Simulation summary

Task: estimate the HSE06 result for Nb on Zr's site next to a vacancy of Zr in monoclinic ZrO2 in P21/c (in its lowest form at each charge) (remark: not checked against measurements).
Answer: change in formation energy at a hydrostatic volume change of -1.5% (charge -3, Fermi level at the valence band top) 61 meV, change in formation energy at a hydrostatic volume change of +1.5% (charge -3, Fermi level at the valence band top) -36 meV, change in formation energy at -2% biaxial strain in the (001) plane (charge -3, Fermi level at the valence band top) 369 meV, change in formation energy at +2% biaxial strain in the (001) plane (charge -3, Fermi level at the valence band top) -375 meV, change in formation energy at -1% strain under uniaxial stress along [100] (charge -3, Fermi level at the valence band top) 130 meV and change in formation energy at +1% strain under uniaxial stress along [100] (charge -3, Fermi level at the valence band top) -138 meV

Task: estimate the HSE06 result for a S atom occupying a C lattice site complexed with an O atom occupying a C lattice site in 4H-silicon carbide in #186 (lowest formation energy configuration for each q) (remark: not checked against measurements).
Answer: change in formation energy at a hydrostatic volume change of -1.5% (charge +1, Fermi level at the valence band top) 248 meV, change in formation energy at a hydrostatic volume change of +1.5% (charge +1, Fermi level at the valence band top) -244 meV, change in formation energy at -2% biaxial strain in the (001) plane (charge +1, Fermi level at the valence band top) 658 meV, change in formation energy at -1% strain under uniaxial stress along [100] in the most favourable orientation (charge +1, Fermi level at the valence band top) 100 meV and change in formation energy at +1% strain under uniaxial stress along [100] in the most favourable orientation (charge +1, Fermi level at the valence band top) -210 meV